Formula	Symmetry	Method	Remark	Enthalpy of mixing ΔH_mix from the P-3m1 end members TiTe2 and HfTe2 [meV atom⁻¹]
Hf2TiTe6	P-31m	HSE06+D3(BJ)	doubtful: it includes the strain energy of another functional's geometry	12.29